Simulation summary

| Compound | Symmetry | System | Method | Remark | Result |
|---|---|---|---|---|---|
| Sc2SbTe | P4/mmm | - | r2SCAN+rVV10 | - | mean atomic volume 25.1 Å^3/atom |
| HoFeC2 | Amm2 | - | r2SCAN | - | calculated density 8.39 g/cm^3; E_hull (compound itself excluded from the hull) 26 meV atom⁻¹; DOS at the Fermi level 0.37 per eV per atom |
| Sr2EuCu3O7 | Pmmm | - | r2SCAN | - | calculated bandgap 0.00 eV |
| RbCd4P3 | P4/mmm | - | r2SCAN+rVV10 | - | incompressibility 35 GPa |
| cubic Laves phase CaRh2 | - | - | r2SCAN | the magnetic order is undecided | total magnetic moment per atom 0.15 μ_B/atom |
| Y2CuSe | R-3m | temperature: 300, mass of: Cu, mass: 197.0 | Boltzmann equation in r2SCAN+rVV10, with Cu's mass set to 197 | without scattering by electrons or spins; metallic, and in good metals electrons carry most of the heat; the lattice part leaves out scattering by electrons, so may be too high | b-axis lattice thermal conductivity at 300 K (BTE, r2SCAN) with the atomic mass of one element changed 2.81 W/(m K); phonon thermal conductivity in the c direction at 300 K from the BTE with r2SCAN force constants and one element assigned a different mass 3.74 W/(m K) |
| CuGa2AsSe2 | I-4m2 | - | r2SCAN+rVV10 | - | mean atomic volume 21.9 Å^3/atom |
| zircon-type ThGeO4 | - | - | phonons at Γ and the response to a field (r2SCAN) | - | AMSET input static dielectric constant ε0 13.7; effective PO phonon energy ħω_PO 63 meV |
| La3Al4Si6 | P-3m1 | - | linear response in r2SCAN | - | electron-phonon coupling constant 0.38 |
| CaCu4Al8 | I4/mmm | - | r2SCAN | - | phonon-limited resistivity at 300 K along the most conductive direction (r2SCAN) 9.91 μΩ·cm; resistivity ratio of the least conductive to the most conductive direction at the r2SCAN level 1.06; ρph(77 K) from Ziman's formula with r2SCAN 1.14 μΩ·cm; temperature coefficient of the phonon-limited resistivity at 300 K in r2SCAN 0.392 % per K; τ_Drude (300 K, r2SCAN) 22.5 fs; r2SCAN plasma frequency 4.60 eV |
| CaSc3AsSe3 | Pm-3m | - | r2SCAN | - | mean atomic volume 21.5 Å^3/atom |
| Sc2SbS | P63/mmc | spin-orbit: if heavy | Ziman's formula (on r2SCAN's electron-phonon coupling, with PBEsol's spin-orbit correction) | - | temperature coefficient of the phonon-limited resistivity at 300 K (r2SCAN, with any spin-orbit correction) 0.377 % per K |